Formula, Symmetry, System, Theory, Remark, Result
CTa2, #164, Si interstitial (Si_i), PBEsol on r2SCAN geometries, not checked against measurements; it pushes an atom of C off its site, solution energy of Si relative to bulk Si 3.42 eV
W, #229, "H interstitial (H_i), energetically preferred site, H with 4 neighboring W, referenced to H2 gas", r²SCAN, -, energy of solution ΔE_sol (ZPE not included) 0.94 eV; heat of solution with zero-point correction 1.07 eV
methyl-terminated OSG (SiCOH) with Me/Si = 1.0 (Si22C22O33H66 cell), -, "one CO molecule, deepest energy well in a single cell, centered 2.07 Å from the closest atom of the undisturbed matrix, with a closest contact of 2.52 Å between O and H", rev-vdW-DF2 on r2SCAN+rVV10 geometries, not checked against measurements; the glass is a bond-switching model, "dissolution energy (referenced to the free gas, negative if favorable) -0.19 eV"
a-ZrO2, -, "one Ne atom, deepest energy well in a single cell, centered 2.18 Å from the closest atom of the undisturbed matrix, with a closest contact of 2.39 Å between Ne and O", PBE0-D3(BJ) on r2SCAN+rVV10 geometries, not checked against measurements; a learned potential made the glass, "dissolution energy (referenced to the free gas, negative if favorable) 0.80 eV"
F-doped silicon oxide (SiOF) with 7 at.% F (amorphous Si36F8O68 model), -, "one HCl molecule, deepest energy well in a single cell, centered 3.09 Å from the closest atom of the undisturbed matrix, with a closest contact of 2.14 Å between H and O", rev-vdW-DF2 on r2SCAN+rVV10 geometries, not checked against measurements; the glass is a bond-switching model, "dissolution energy (referenced to the free gas, negative if favorable) -0.33 eV"
Al3Sc, #221, Li replacing Sc (Li_Sc), r²SCAN, not checked against measurements, "E_sol(Li), μ_Li = E_bulk(Li), μ_Sc = E_bulk(Sc) 1.71 eV"
NZr, #225, Na replacing Zr (Na_Zr), RPBE on r2SCAN geometries, not checked against measurements, "E_sol(Na), μ_Na = E_bulk(Na), μ_Zr = E_bulk(Zr) 2.08 eV"
Ti, #194, "F interstitial (F_i), energetically preferred site, F with 6 neighboring Ti, referenced to F2 gas", RPBE on rescaled r2SCAN geometries, not checked against measurements, energy of solution ΔE_sol (ZPE not included) -3.07 eV; E_sol incl. r2SCAN ZPE -3.03 eV